Computed values

According to DFT-r2SCAN, LiCoN [Pnma] has an elastic shear modulus of 45 GPa and a Young's modulus (Y) of 110 GPa.
At the r²SCAN+U level, Li4Ni5Co3O16 [Cm] shows an elastic shear modulus of 74 GPa and a Young's modulus (Y) of 192 GPa.
According to DFT-r2SCAN, AlSiP3 [Pnma] has an elastic shear modulus of 68 GPa and a Young's modulus (Y) of 164 GPa.
According to DFT-r2SCAN, TiW7 [P4/mmm] has an elastic shear modulus of 134 GPa and a Young's modulus (Y) of 347 GPa.
According to DFT-r2SCAN, Cu17Sn2 [R-3m] has an elastic shear modulus of 30 GPa and a Young's modulus (Y) of 83 GPa.
At the DFT-PBEsol level, ZrTc2 [P6_3/mmc] shows an elastic shear modulus of 38 GPa and a Young's modulus (Y) of 108 GPa.
At the r²SCAN+rVV10 level, TaTeS [P2_1/m] shows an elastic shear modulus of 22 GPa and a Young's modulus (Y) of 56 GPa.
According to DFT-r2SCAN, Cu3GeS4 [I-42m] has an elastic shear modulus of 34 GPa and a Young's modulus (Y) of 89 GPa.
At the DFT-r2SCAN level, NiCuSb2 [Pmma] shows an elastic shear modulus of 41 GPa and a Young's modulus (Y) of 108 GPa.
According to DFT-r2SCAN, Sn7Ge16WO48 [C2] has an elastic shear modulus of 48 GPa and a Young's modulus (Y) of 119 GPa.
At the DFT-r2SCAN level, Hf4BN2 [C2/m] shows an elastic shear modulus of 124 GPa and a Young's modulus (Y) of 305 GPa.
According to DFT-r2SCAN, V4O7 [P-1] has an elastic shear modulus of 88 GPa and a Young's modulus (Y) of 232 GPa.
At the r²SCAN+rVV10 level, rock-salt TiC [Fm-3m] shows an elastic shear modulus of 196 GPa and a Young's modulus (Y) of 473 GPa. Experiment gives TiC (Fm-3m) a shear modulus of 193.1 GPa and a Young's modulus of 460 GPa (293 K).
At the DFT-r2SCAN level, BaGaGe [P6_3/mmc] shows an elastic shear modulus of 37 GPa and a Young's modulus (Y) of 87 GPa.
According to DFT-r2SCAN, LiGdMo2O8 [P2/c] has an elastic shear modulus of 34 GPa and a Young's modulus (Y) of 91 GPa.
At the DFT-r2SCAN level, Co5Ni7 [Cmmm] shows an elastic shear modulus of 105 GPa and a Young's modulus (Y) of 272 GPa.